formula & space group & case & theory & remark & result \\
\hline
wurtzite AlN & P6$_{3}$mc & Zr at the Al position next to Ge at the Al position, charge -1, spin 1/2, about Cs symmetry, nucleus: N with 3 Al at 1.86 to 1.90 Å and 1 Ge at 2.00 Å, 2.95 Å from the atom with the most spin & r2SCAN on HSE06 geometries & - & ¹⁴N NQCC 0.91 MHz; spin density integrated over the atom's Voronoi cell 0.031 electrons \\
bare W(110) & - & Ti atom (bonded to 4 Cl, and to 4 W of the surface) of intact adsorbed TiCl4, coverage 0.88 per nm² & r2SCAN+rVV10 & at best metastable, as a reacted form is lower & Ti-Cl bond length (min) 2.40 Å; Ti-Cl bond length (max) 2.41 Å; minimum Ti–W bond distance to the substrate 2.70 Å; longest Ti–W bond length to the surface 3.02 Å; height relative to the topmost heavy atom of the surface before adsorption 2.2 Å \\
amorphous In-Ga-Zn oxide (In:Ga:Zn = 3:1:1) & - & Zn atom (bonded to 4 O; 3.17 Å from the defect) at an O vacancy (charge 0; the missing O was bonded to 2 In and 2 Zn; nearest metals In at 1.6 Å, In at 1.8 Å, Zn at 2.3 Å, Zn at 2.5 Å and Zn at 3.2 Å) & LAK on r2SCAN geometries & such values missed their lab check; a learned potential made the glass; includes a lasting rearrangement of the glass & C_Q(⁶⁷Zn) 18.7 MHz \\
Ru(0001) (clean) & - & band of the antisymmetric deformation of CH3 bonded to three Ru (2 modes per cell) at the reacting site after the step NMe2* → NMe* + CH3* (earlier: NMe2 is adsorbed alone), A$_{cell}$ = 1.0 nm² & rev-vdW-DF2 & such values missed their lab check in r2SCAN+rVV10; the product may have lower forms & intensity-weighted average harmonic wavenumber 1278 cm⁻¹ \\
Co replacing Sc at the Σ = 11 (113)[1$\bar{1}$0] symmetrical tilt grain boundary in Cu3Au-type Al$_{3}$Sc & - & 1.81 solutes per nm² of boundary & DFT-r2SCAN & - & nearest-neighbour Co–Al spacing (minimum) 2.42 Å; nearest-neighbour Co–Sc spacing (minimum) 2.91 Å; net atomic charge of the Co solute from Bader analysis -1.82 e; grain boundary expansion relative to the clean boundary, measured along the boundary normal -0.20 Å \\
amorphous oxide of Ga and Zn in the atomic ratio 1:5 & - & Zn atom (bonded to 4 O; 2.20 Å from the defect) at an O vacancy (charge +2; the missing O was bonded to 2 Ga and 1 Zn; nearest metals Ga at 1.9 Å, Zn at 2.2 Å, Zn at 3.3 Å, Zn at 3.5 Å and Zn at 3.5 Å) & LAK on r2SCAN geometries & such values missed their lab check; a learned potential made the glass; includes a lasting rearrangement of the glass & C_Q(⁶⁷Zn) 15.7 MHz \\
SiO$_{2}$(101) (α-cristobalite, 4.9 single silanols/nm²) & - & reaction O-H* + BCl3 + NH3 → O-BCl2* + NH3·HCl (first ligand exchange), lateral cell size 1.63 nm² & HSE06-D3(BJ)//r2SCAN+rVV10 & the saddle covers only a later part of the step & theoretical E$_{LUMO}$ − E$_{HOMO}$ of the thin slab in the TS configuration (surface states counted) 5.92 eV \\
Pd interstitial in a-TiB$_{2}$ & - & largest-void insertion with ionic relaxation, mean of the per-site values & DFT-r2SCAN & this method missed its lab check; a learned potential made the glass; the glass settled further at some sites; single hops understate the barrier to diffusion & minimum migration energy for one hop 1.62 eV \\
H$_{2}$O adsorbed on the Al(CH$_{3}$)-precovered (6.9 nm⁻²), Al/Rh-terminated RhAl(110) surface & - & lateral cell area: 1.01 nm² & rev-vdW-DF2 & - & sum of net atomic Bader charges over the adsorbate -0.01 e; ΔWF on adsorption -0.20 eV; maximum harmonic vibrational wavenumber of the adsorbate 3763 cm⁻¹ \\
one Fe adatom at the A step of Pd(111), the step with a square microfacet & - & - & DFT-PBEsol & the adatom is metastable, as it's lower once it enters or rearranges the surface & adatom energy at the step bottom relative to the terrace -1.019 eV \\
CCHCHCCCHCHC/Ir(100) adsorption system & - & - & rev-vdW-DF2 & - & sum of net atomic Bader charges over the adsorbate -0.98 e; ΔΦ (after minus before adsorption) at one adsorbate per 1.19 nm² -1.06 eV; maximum harmonic vibrational wavenumber of the adsorbate 3077 cm⁻¹ \\
Sb on Si's site near the interface of SiO2 on Si0.75Ge0.25(001) strained to Si & - & z = 1.7 Å into a-SiO$_{2}$ (z = 0 at interface 1), bonding neighbors: 4 O & DFT-HSE06 & one site in one model; includes a wider rearrangement of the stack; this method missed its lab check & (0/-1) charge transition level above the VBM of amorphous SiO$_{2}$ 4.52 eV; E$_{c}$ − E(0/-1), amorphous SiO$_{2}$ 2.95 eV \\